DFT results

Q: What does HISS give for Ti6AgAl (P-6m2) (remark: doubtful: the average over energy may be far from the value at the Fermi level itself, and can even change the other way)?
A: The density of states within about 0.2 eV of the Fermi energy is 0.984 states/eV per atom.

Task: estimate the GGA-PBEsol result for K4BeAs2 (R-3m).
Answer: enthalpy of formation -0.39 eV atom⁻¹

Q: What does AM05 give for Hf2Ge (I4/mcm) (strained +1.5% in shear between [001] and [110])?
A: The density of states within about 0.2 eV of the Fermi energy is 0.386 states/eV per atom.

Q: What does r²SCAN give for Sr3Bi2 (P-3m1)?
A: The V/N is 40.9 Å³/atom.

Task: estimate the Stillinger-Weber (force field) result for Zn5S2SeTe2 (R3m) (uniaxial [1-100] strain of +0.5%).
Answer: minimum optical phonon frequency ω_min at the Γ point (imaginary modes negative) 42.48 cm^-1

Task: estimate the PET-OMAD-S (machine-learned potential) result for HfZr3Pt8 (Immm).
Answer: minimum optical phonon frequency ω_min at the Γ point (imaginary modes negative) -27.02 cm^-1

Task: estimate the r²SCAN result for YInSc2Te2 (P4mm) ((001) plane strained biaxially by +1.6%) (remark: without LO-TO splitting).
Answer: highest phonon wavenumber at q = 0 (without LO–TO splitting) 251 cm^-1

Q: What does r²SCAN give for CsNaSeF6 (P312) ((0001) plane strained biaxially by +1%)?
A: The lattice strain Δd/d0 of the (0001) planes is -1.079 %.